DFT results

formula, space group, functional, remark, result
NaBiTiO4, P21/c, r2SCAN meta-GGA, or more, maximum directional electron effective mass 50 m0; maximum eigenvalue of the hole effective-mass tensor 50 m0
Li2TiSnO2(AsO4)2, P21/m, r2SCAN+rVV10, or more, maximum directional electron effective mass 50 m0
Na6O13Ta4, P21, "a calculation of effective masses (r2SCAN on HSE06's structure, without spin-orbit coupling)", or more, maximum directional electron effective mass 50 m0; maximum eigenvalue of the hole effective-mass tensor 50 m0
FHMg9O11Zn2, R-3m, r2SCAN+rVV10, or more, maximum directional electron effective mass 50 m0; maximum eigenvalue of the hole effective-mass tensor 50 m0